Crystal, Symmetry, Case, Theory, Remark, Result
uncovered (111) face of CoSi2 with a terminal silicon–cobalt–silicon trilayer, -, "Cl atom (bonded to Si and Co of the surface) of reacted GeCl4 (split into Cl3Ge (on Co and Si) and Cl (on Co and Si)), surface coverage 0.91 nm⁻²", PBEsol ΔSCF on r2SCAN+rVV10 geometries, "its lab check passed, but had no case like this; other products may be lower", BE(Cl 2p3/2) relative to the Fermi edge with single-line experimental calibration 198.90 eV
amorphous In-Ga-O with In:Ga = 3:1, -, "O atom (bonded to 4 In; to 3 In and 1 Ga without the defect; 3.07 Å from the defect) at an O vacancy holding one H (charge -1; as H on metal; the missing O was bonded to 4 In; nearest metals Ga at 1.6 Å, In at 2.2 Å, In at 2.3 Å, In at 2.6 Å and In at 3.7 Å)", r2SCAN, "not checked against measurements; a learned potential made the glass; it may ionize in a larger cell; metals trap two of the electrons, and in HSE06 such forms are almost never as stable as charge +1; without the cell's charged background, about 0.2 eV higher per unit of positive charge; with the core hole its sign may differ", initial-state chemical shift of the O 1s binding energy from its mean in the defect-free film -0.17 eV; defect-induced initial-state shift in the O 1s binding energy of the same atom -0.20 eV
AlRu, Pm-3m, "substrate-free layer, 0.63 nm thick, parallel to the (110) plane, 3 atomic layers thick, top surface covered by an ordered hydrogen overlayer at 7.9 atoms nm⁻²", RPBE on rescaled r2SCAN geometries, not checked against measurements, "adsorption energy per H atom relative to ½ H2 (negative = bound, no ZPE) -0.57 eV"
amorphous HfO2 with 6.7 OH/nm², -, "reaction Hf(MeCp)2Me2 → Hf(MeCp)2Me* + Me* (Hf(MeCp)2Me2 = dimethylbis(methylcyclopentadienyl)hafnium), 1.19 nm² of surface per supercell", r2SCAN+rVV10, one patch of a glass that a learned potential made; other bonds change too, "Bader atomic charge of the O atom taking part in the reaction, at the transition state -1.30 e; Bader atomic charge of the C atom taking part in the reaction, at the transition state -0.56 e"
Ru(0001)-supported Mo5 cluster, -, unreacted with the surface, PBEsol, the same calculation in r2SCAN+rVV10 missed its lab check, energy of the heaped or upright form less the flat-lying form 1.33 eV
"TMS-capped α-cristobalite SiO2(101) (2.4 OTMS/nm², 2.4 OH/nm²)", -, "etch step (*O)Si(CH3)3 + HF(g) + NH3(g) → *OH + NH3(g) + SiF(CH3)3(g) (HF breaking the last Si-O back bond, with NH3 as the proton's relay), periodic surface cell, 1.63 nm² in area", r2SCAN+rVV10, -, q_TS(O) of the reacting atom (Bader) -1.65 e; q_TS(Si) of the reacting atom (Bader) 3.08 e; q_TS(F) of the reacting atom (Bader) -0.88 e; q_TS(N) of the reacting atom (Bader) -1.13 e
reaction Zr(N(CH3)2)* + H* → Zr* + HN(CH3)2* on Si-terminated ZrSi2(021) (axes c < a < b), -, -, RPBE//rev-vdW-DF2, -, energy barrier measured from the isolated adsorbed reactants 2.51 eV
GaAs, -, "Ba at the Ga position, q = -1, with off-site relaxation of the barium atom", PBEsol (partly with r2SCAN force constants) + T-matrix, "not checked against measurements; the defect's scattering is probably a little low; a weak resonance can come from the cell's size; from a small supercell, whose images affect the defect strongly; rough, as an atom is too loosely held to be harmonic", resonant frequency of phonon–defect scattering 0.45 THz
the reaction CCHCHC(C)CHC* → CCHCHCCHC* + C* on Ir(111), -, -, harmonic transition-state theory on optB88-vdW//rev-vdW-DF2, the same calculation in rev-vdW-DF2 missed its lab check on barriers; the saddle is mainly another motion than the bond's breaking, "lg(k_fwd/s⁻¹) at 200 °C -2.7; lg(k_fwd/s⁻¹) at 300 °C 0.1; lg(k_fwd/s⁻¹) at 400 °C 2.0; log10 k_b (s⁻¹ per site, unit coverages) at 300 °C -0.1"
N_O defect in a-In-Ga-Zn-O with a cation ratio of In:Ga:Zn = 5:1:6, -, "on a fourfold-coordinated O site with Zn (2.02, 2.03 Å) and In (2.17, 2.19 Å) neighbors in the defect-free host", HSE06, "a learned potential made the glass; not checked against measurements, and a related check on crystals missed; the RPA puts such levels lower in energy; one site in one model", E_c − ε(+/-) 0.36 eV
(111) face of bare copper, -, "ordered monolayer of the thiol C12H23F3S (R-SH → RS* + ½ H2, R = 12,12,12-trifluorododecyl), 1-molecule cell, 3.64 molecules/nm²", r2SCAN+rVV10 on rev-vdW-DF2 geometries, not checked against measurements; without the metal adatoms that real thiolates bind, monolayer formation energy per molecule from the uncoated substrate and the vapor (negative values favorable) -2.43 eV
TaTiN2, I41/amd, "vacancy-assisted Cu migration, ordered alloy, substitutional on the N site, paired with a N vacancy", r2SCAN, not checked against measurements; activation energies built on it missed their lab check, "diffusion barrier along [010] 2.62 eV; upper bound on the migration barrier for three-dimensional diffusion 2.83 eV; highest saddle-point energy for solute jumps, relative to the most stable solute–vacancy pair 2.01 eV"
Si(001)-(2×1):Cl surface, -, "band of the Ge-Si stretch of Si bonded to three Cl and Ge (mixed with the skeletal bend at Si bonded to three Cl and Ge; symmetric Si-Cl stretch of Cl bonded to Si; one mode per cell) at the reacting site after the step SiCl2(g) + Cl* → SiCl3* (at a surface Ge atom next to Si), computational cell 2.4 nm² in area", r2SCAN+rVV10, the product may have lower forms, "d_avg of the bonds involved in the stretching mode 2.391 Å; interatomic force constant along the bond axis, from the Cartesian Hessian 8.3 eV/Å²; contribution of the assigned motion to the band 41 %"
bare Mo(110), -, "Mo(CO)6 adsorbed on a full inhibitor layer of methanethiol (bound by MeSH → CH3S* + ½ H2; 7.8 per nm²), less one molecule per cell,, 1.54 nm² cell", rev-vdW-DF2//r2SCAN+rVV10, not checked against measurements, "molecular E_ads, negative for exothermic adsorption -0.33 eV"
amorphous Si3N4 surface with 4.3 NH2 nm⁻² and 4.3 NH nm⁻², -, "reaction [C6H5S]* + HfCp(NMe2)3 → NMe2* + [C6H5S]Hf(C5H5)(NMe2)2 (HfCp(NMe2)3 = (cyclopentadienyl)tris(dimethylamido)hafnium) at a full inhibitor layer of benzenethiol (bound by PhSH + NH2* → C6H5S* + NH3; 3.4 per nm²), less one molecule per cell,, 1.16 nm² periodic slab, gas held at 10 Pa", transition-state theory on ωB97M-V//r2SCAN+rVV10, "not checked against measurements; from a constrained structure, not a true saddle; its edge-sharing tetrahedra may be unusually reactive; one patch of a glass that a learned potential made; the final products' energy is unknown; the slab has a lower form; with estimated vibrations", "log10 of the net turnover frequency in s⁻¹ at 150 °C, neglecting competing reactions -42.9; log10 of the net turnover frequency in s⁻¹ at 250 °C, neglecting competing reactions -35.8; log10 of the net turnover frequency in s⁻¹ at 350 °C, neglecting competing reactions -30.9"
Cl on O's site in amorphous In-Ga oxide (In:Ga = 1:5), -, "at an O site originally bonded to Ga at 1.89 Å, Ga at 1.93 Å, Ga at 2.06 Å, Ga at 2.28 Å, Fermi level at the conduction band minimum, against ½Cl2 and ½O2", HISS, a learned potential made the glass; not checked against measurements; one site in one model; includes a lasting rearrangement of the glass, E^f (q = -1) 3.18 eV
reaction chain-C6* → 2 CCC* on Al-terminated θ-CuAl2(001), -, chain-C6: a chain of bare carbon atoms, harmonic transition-state theory on r2SCAN+rVV10//rev-vdW-DF2, the same calculation in rev-vdW-DF2 missed its lab check on barriers; the surface itself rearranges; a much lower path may exist, "log10 k_b (s⁻¹ per site, unit coverages) at 300 °C 2.5"
(11-20) slab in vacuum with 5 cation layers cleaved from bulk wurtzite GaN (space group P6_3mc), -, zero adsorbate coverage, r2SCAN+rVV10, not checked against measurements, "vertical distance from cation layer 1 to cation layer 2, counted from the surface and averaged over the upper and lower faces 1.345 Å; vertical distance from cation layer 2 to cation layer 3, counted from the surface and averaged over the upper and lower faces 1.638 Å"
Na interstitial in a-GeO2, -, "charge state +1, E_F at midgap, averaged over the lowest-energy site of each cell", r2SCAN+rVV10 on r2SCAN geometries, not checked against measurements; a learned potential made the glass, formation energy in the Na-rich limit (bulk Na reference) -3.48 eV; dissolution energy with respect to a free Na atom -4.61 eV
ordered Ge0.25Si0.75, P-4m2, "Cr at the Ge position, ordered phase of the alloy", r2SCAN, "may be far off, from a poor partition", "Q_Bader(Cr), q = 0 0.63 e; Q_Bader(Cr), q = -1 0.64 e"
wurtzite ZnO, P63mc, "interstitial H, charge +1, C3v symmetry, local vibrational mode: the highest of 3, mainly a stretch of O-H", HSE06 at r2SCAN's lattice, -, mode frequency (harmonic) 3844 cm-1
reduced-density amorphous InGaZnO4 (ρ = 5.24 g cm⁻³), -, "O atom (bonded to 2 In and 1 Zn at 1.92 to 2.05 Å), pristine, quenched model 1", r2SCAN, "such values missed their lab check; a learned potential made the glass; the sign means little, as η is near 1", ¹⁷O QCC (C_Q) -5.28 MHz; quadrupolar asymmetry parameter η_Q 0.94
the gas-phase reaction Hf(CH3O)(MeCp)2(CH3) → Hf(HCHO)(MeCp)2 + CH4, -, -, transition-state theory on ωB97M(2)//PBE0-D3(BJ) with Lindemann falloff, the same calculation in ωB97M-V missed its lab check on main-group rates, log10(k/s⁻¹) at 300 °C and 100 Pa N2 -2.4
amorphous Al2O3 with 7.2 OH/nm², -, "reaction OH* + PhCOOH → C7H5O2* + H2O (PhCOOH = benzoic acid), 1.11 nm² of surface per supercell", HSE06-D3(BJ)//r2SCAN+rVV10, not checked against measurements; one patch of a glass that a learned potential made; the slab has a lower form, adsorbed-product state energy with respect to the isolated reactants -1.24 eV
gas-phase dissociation Si(tBu)Cl2 → SiCl2 + tBu, -, -, ωB97M-V//ωB97X-D3(BJ), not checked against measurements, BDE at 0 K 1.55 eV
electron-impact cracking of TiOCl gas to TiO⁺ + Cl + 2e⁻, -, -, ωB97M-V//ωB97X-D3(BJ), not checked against measurements, thermodynamic threshold (T = 0 K) 11.47 eV
the aqueous cleavage of the Si-Br bond of Si(SiH3)3-Br (a cluster model of silicon after a halogen's etch) by water (helped by F⁻), -, "3 further explicit waters, etchant at 1 mol/L, an alternative to the lowest path found, direct path with no adduct", ωB97M-V/C-PCM//B3LYP-D4, "this method missed its lab check; rough, as a constrained structure stands in for a saddle", largest free energy barrier at 25 °C measured from the reactants or any preceding minimum 31.8 kJ mol⁻¹
Sc interstitial in a-Si3N4, -, "charge state +2, E_F at midgap, averaged over the lowest-energy site of each cell", r2SCAN, not checked against measurements; a learned potential made the glass; the guest binds to a flaw of the glass in some cells; an electronic state is unsure; the glass settled further in some cells, formation energy in the Sc-rich limit (bulk Sc reference) -0.90 eV; dissolution energy with respect to a free Sc atom -4.91 eV
electron-impact cracking of ZrClBr2 gas to ZrClBr⁺ + Br + 2e⁻, -, -, r2SCAN-D4//ωB97X-D3(BJ), not checked against measurements, thermodynamic threshold (T = 0 K) 11.78 eV
non-defect O atom near the interface of a-In3GaZn2O8 with an a-Al2O3 overlayer, -, "2.3 Å into the amorphous In3GaZn2O8 from interface 1, total charge +1, reaction: O-H → H on another O, sought towards the channel's middle", r2SCAN, "one path at one site in one model; the reactants have a lower arrangement; only H's modes are counted, with one too many at the saddle; not checked against measurements", "change in forward barrier height due to zero-point energy, for hydrogen -0.047 eV; zero-point energy correction to the forward activation energy, with deuterium -0.033 eV; ΔZPE of the reverse barrier with hydrogen -0.050 eV; zero-point contribution to the barrier of the back reaction with deuterium -0.036 eV; ZPE(final state) − ZPE(initial state), H isotope 0.003 eV; ZPE correction to ΔE_rxn with D in place of H 0.002 eV"
Ta6S, P-1, "crystal structure from r2SCAN, cell edges a, c, b in order of increasing length", LAK, -, ratio λ/⟨σ⟩ of mean free path to direction-averaged conductivity (constant λ) 34.3 ×10⁻¹⁶ Ω m²
gaseous InCl2⁺, -, "singlet, cation of: indium dichloride", ωB97X-D3(BJ), -, zero-point energy 0.069 eV